DFT results

crystal; case; method; remark; result
amorphous HfO2 surface with an OH density of 6.7 nm⁻²; inhibitor layer of dichlorodimethylsilane (bound by SiMe2Cl2 + H* → SiC2H6Cl* + HCl), grafting density 0.8 molecules/nm², 1.19 nm² simulation cell; r2SCAN+rVV10; one patch of a glass that a learned potential made; "θ_vdW 0.24; maximum pinhole diameter 9.0 Å; mean height of the topmost atoms of the molecules above the surface 3.8 Å"
clean Cu(100); "reaction [C6H6N]* + Hf(NMe2)4 → NMe2* + [C6H6N]Hf(NMe2)3 (Hf(NMe2)4 = tetrakis(dimethylamido)hafnium) at a full inhibitor layer of aniline (bound by aniline → C6H6N* + ½ H2; 3.9 per nm²), 1.01 nm² of surface per supercell"; optB88-vdW//r2SCAN+rVV10; "not checked against measurements; a surface atom is drawn up, over an unknown barrier"; reaction energy from the separated reactants to the adsorbed products 0.59 eV
amorphous SiO2 with 4.1 OH per nm²; "reaction O-[C10H23Si]* + MoO2Cl2 → O-MoOCl2(O[C10H23Si])* at a full inhibitor layer of (dimethylamino)dimethyl(octyl)silane (bound by SiMe2(nOct)(NMe2) + H* → SiC10H23* + C2H7N; 2.8 per nm²), 1.45 nm² cell"; HSE06-D3(BJ)//r2SCAN+rVV10; "not checked against measurements; one patch of a glass that a learned potential made; the slab has a lower form"; reaction energy from the separated reactants to the adsorbed products -0.20 eV
clean TiN(100) surface; reaction LaCp3 → La(C5H5)2* + C5H5* (LaCp3 = tris(cyclopentadienyl)lanthanum), A = 1.16 nm², P = 10 Pa; transition-state theory on r2SCAN+rVV10; "this method missed its lab check on sticking probabilities; crowded by its periodic images; the path was followed in a higher electronic state; the product can fall back, so it assumes a further step that takes 1 s; with estimated vibrations"; "log10 of the net rate per site in s⁻¹ at 150 °C, ignoring competing reactions -1.5; log10 of the net rate per site in s⁻¹ at 250 °C, ignoring competing reactions -3.7; log10 of the net rate per site in s⁻¹ at 350 °C, ignoring competing reactions -5.3; log10 of the net rate per site in s⁻¹ at 450 °C, ignoring competing reactions -6.5"
clean Ru(0001); reaction Hf(MeCp)2Me2 → Hf(MeCp)2Me* + Me* (Hf(MeCp)2Me2 = dimethylbis(methylcyclopentadienyl)hafnium), 1.57 nm² of surface per supercell; r2SCAN+rVV10; -; "dTS(Hf–C) of the bond cleaved in the reaction 3.39 Å; lower bound for the imaginary normal-mode frequency of the first-order saddle point 252 cm^-1"
amorphous TiO2 surface with an OH density of 4.1 nm⁻²; inhibitor layer of trimethoxy(propyl)silane (bound by Si(nPr)(OMe)3 + H* → SiC5H13O2* + CH4O), 1.46 nm² of surface per supercell; HSE06-D3(BJ)//r2SCAN+rVV10; "r2SCAN+rVV10 missed its lab check on layers' densities and losses; one patch of a glass that a learned potential made; sensitive to the site"; saturation density of molecules, until sites are exhausted or further molecules bind over 0.9 eV more weakly than the first 2.0 molecules per nm²
bare W(110); "reaction [C6H6N]* + Ta(NMe2)5 → NMe2* + [C6H6N]Ta(NMe2)4* (Ta(NMe2)5 = pentakis(dimethylamido)tantalum) at a full inhibitor layer of aniline (bound by aniline → C6H6N* + ½ H2; 2.7 per nm²), less one molecule per cell,, 1.48 nm² cell"; r2SCAN+rVV10; "not checked against measurements; from a constrained structure, not a true saddle"; "saddle-point energy relative to the isolated reactants 0.82 eV; activation barrier from the adsorbed state 1.95 eV"
clean Mo(110); "reaction Si(OH)(OtBu)3 → Si(OtBu)3* + OH* (Si(OH)(OtBu)3 = tris(tert-butoxy)(hydroxy)silane) at a full inhibitor layer of (dimethylamino)trimethylsilane (bound by SiMe3(NMe2) → SiC5H14N* + ½ H2; 2.0 per nm²), less one molecule per cell,, 1.54 nm² of surface per supercell"; r2SCAN+rVV10; not checked against measurements; reaction energy from the separated reactants to the adsorbed products -1.32 eV